Simulation summary

[DFT-r2SCAN] SrIr3Ga4 [P4/mmm, #123]: density of states at the Fermi level with spin-orbit coupling = 0.46 per eV per atom
[DFT-r2SCAN] Sc3Pt5 [Cmmm]: density of states at the Fermi level with spin-orbit coupling = 0.46 per eV per atom, atomisation energy per atom including spin-orbit effects = 5.90 eV/atom
[DFT-r2SCAN] PdPtAu14 [Amm2, #38]: density of states at the Fermi level with spin-orbit coupling = 0.33 per eV per atom
[DFT-r2SCAN] CaIrIn2Al2 [Pmma, #51]: density of states at the Fermi level with spin-orbit coupling = 0.21 per eV per atom
[DFT-r2SCAN] CaHfNi4Si4 [P4/mmm, #123]: density of states at the Fermi level with spin-orbit coupling = 0.51 per eV per atom, atomisation energy per atom including spin-orbit effects = 5.19 eV/atom
[DFT-r2SCAN] EuPdSb [Pnma, #62]: density of states at the Fermi level with spin-orbit coupling = 1.33 per eV per atom
[DFT-r2SCAN] Pd2Pt6Cu [P-6m2, #187]: density of states at the Fermi level with spin-orbit coupling = 1.15 per eV per atom
[DFT-r2SCAN] ordered Hf0.5Ti0.5Al [P4/mmm, #123]: density of states at the Fermi level with spin-orbit coupling = 0.66 per eV per atom, atomisation energy per atom including spin-orbit effects = 4.88 eV/atom
[DFT-r2SCAN] NiPt4Cu3 [I4/mmm, #139]: density of states at the Fermi level with spin-orbit coupling = 0.71 per eV per atom, atomisation energy per atom including spin-orbit effects = 4.74 eV/atom
[DFT-r2SCAN] Zr2Pt9Bi [P4/mmm, #123]: density of states at the Fermi level with spin-orbit coupling = 0.27 per eV per atom
[DFT-r2SCAN] FeRh4Ir [Pmmm, #47]: density of states at the Fermi level with spin-orbit coupling = 1.24 per eV per atom, atomisation energy per atom including spin-orbit effects = 5.38 eV/atom
[DFT-r2SCAN] Fe4NiPt5 [P4/mmm]: density of states at the Fermi level with spin-orbit coupling = 0.79 per eV per atom, atomisation energy per atom including spin-orbit effects = 5.15 eV/atom